Simulation summary

Crystal & Space group & System & Method & Remark & Result & measured \\
\hline
Mg3Zn3S2Te2Se2 & Cm & - & vdW-DF2 & - & formation energy from the elements -1.02 eV/atom & - \\
LaPt2In2B & P4/mmm & - & DFT-PBEsol & - & average DOS within approximately ±0.2 eV of the Fermi level 0.614 states/eV per atom; Hill-averaged shear modulus GH 50.09 GPa; E_Hill 132.8 GPa; elastic constant C11 224.9 GPa; elastic constant C12 91.70 GPa; elastic constant C13 83.09 GPa & - \\
hR24-WB3 & R-3m & - & PET-MAD-S 1.6 (machine-learned potential) & - & mean atomic volume 9.2 A^3/atom & - \\
InAlSb2 (indium aluminum antimonide) & C222 & cell parameters taken from InGaSb2 & DFT-PBEsol & - & average DOS within approximately ±0.2 eV of the Fermi level 0.374 states/eV per atom; mean Fermi velocity ⟨vF⟩ 10.30 10⁵ m/s & - \\
InAu2Sb (indium gold antimonide) & R-3m & - & HSEsol & - & calculated energy gap 0.00 eV & - \\
ZrTi2S2Se4 & P3m1 & - & HSE06+D3(BJ) & - & lowest zone-center optical phonon frequency (negative if imaginary) 33.67 cm^-1 & - \\
SrCa2LiN (strontium calcium lithium nitride) & P4/mmm & - & LAK & - & formation energy from the elements -0.39 eV/atom & - \\
SiC & Imm2 & under an applied pressure of 15 GPa & DFT (r2SCAN) & - & calculated energy gap 0.70 eV & SiC (6H) at ambient pressure: band gap 3.0 eV (approximate value) \\
Ga2AlP2As & Cm & - & SevenNet-l3i5+D3(BJ) (machine-learned potential) & - & mean atomic volume 20.9 A^3/atom & - \\
Li5PS & P4/mmm & - & DSH & - & calculated energy gap 2.59 eV & - \\
Zn6S5Te & Cm & +2% uniaxial strain along [010] & hybrid DFT (HSE06) & without LO-TO splitting & highest-frequency Γ mode without LO–TO splitting 332 cm^-1 & - \\
PbZnSSe & P3m1 & - & DFT-PBEsol & - & formation energy from the elements -0.57 eV/atom & - \\
intermetallic InSnBi & F-43m & - & MS-B86bl & - & formation energy from the elements 0.08 eV/atom & - \\
intermetallic BaCu2Ni & R3m & cell parameters taken from BaIr2Ni & hybrid DFT (HSE06) & - & calculated energy gap 0.00 eV & - \\
Mg2Cd2SSe3 & P3m1 & - & WC & - & formation energy from the elements -0.92 eV/atom & - \\
intermetallic Ti2CoIn & F-43m & - & PBEsol+DMFT & - & calculated energy gap 0.00 eV & - \\
InGa2PBi2 & I-4m2 & - & hybrid DFT (HSE06) & - & calculated energy gap 0.00 eV & - \\
RbK2TlBr4 (rubidium potassium thallium bromide) & P2/m & cell parameters taken from RbK2TlCl4 & DFT (r2SCAN) & without LO-TO splitting & highest-frequency Γ mode without LO–TO splitting 166 cm^-1 & - \\
Hg2Zn2Se3S & C2 & - & DFT (r2SCAN) & - & reciprocal of the direction-averaged inverse hole effective mass 0.154 m₀; frequency of the highest optical mode at Γ in the computed cell 299.1 cm^-1; E_mix (ref. HgZnS2 and HgZnSe2, both I-42d) 3.109 meV per atom & - \\
hexagonal BN & - & strained +3.6% in shear between [11-20] and [0001] & r2SCAN+rVV10 & - & mean nearest-neighbor separation 1.444 angstrom; shortest B–neighbor distance in the first coordination shell 1.444 angstrom; distance from B to its farthest first-shell neighbor 1.444 angstrom & - \\
Zr3W2AlC2 (zirconium tungsten aluminum carbide) & P3m1 & - & SevenNet-0 (machine-learned potential) & - & elastic constant C44 49.56 GPa; Poisson's ratio (Hill) 0.360; longitudinal wave velocity of the polycrystalline aggregate 5.129 km s⁻¹; polycrystalline shear wave velocity 2.398 km s⁻¹; elastic-constant Debye temperature TD 316.4 K & - \\
intermetallic Y2Zn6Sn & P-3m1 & - & PET-MAD-S 1.6 (machine-learned potential) & - & elastic constant C44 34.53 GPa; Poisson's ratio (Hill) 0.340; longitudinal wave velocity of the polycrystalline aggregate 4.013 km s⁻¹; polycrystalline shear wave velocity 1.978 km s⁻¹; elastic-constant Debye temperature TD 249.6 K & - \\
B4NAs3 & Pmm2 & - & DFT (LDA) & - & mean atomic volume 11.2 A^3/atom & - \\
InGa3P3Sb & R3m & - & DFT (r2SCAN) & - & average DOS within approximately ±0.2 eV of the Fermi level 0.110 states/eV per atom & - \\